{"compound": "(2×1)-reconstructed Si(100) with each dimer atom capped by a single H compared with amorphous SiO2 bearing 4.1 OH/nm²", "system": "initial uptake of tricarbonyl(trimethylenemethane)ruthenium after the inhibitor (dimethylamino)trimethylsilane (100 Pa; a layer with a one-molecule gap in each cell wherever it stays), gas-phase precursor at a pressure of 10 Pa", "method": "transition-state theory on HSE06-D3(BJ)//r2SCAN+rVV10 (no better than guessing on published processes)", "remark": "r2SCAN+rVV10 missed its lab check on sticking probabilities; first steps on ideal surfaces, not a film's selectivity; one patch of a glass that a learned potential made; the limits are for a further step that takes 1 s or no time; the reference surface relaxed to a lower form; the slab has a lower form; this approach missed its lab check on selectivity; uptake on H-terminated Si is rough; uptake on SiO2 is rough", "lower-bound log10 uptake selectivity (rate on H-terminated Si over rate on SiO2) at 250 °C": 2.8, "upper limit of the log10 uptake rate ratio, H-terminated Si vs. SiO2, at 250 °C": 4.2}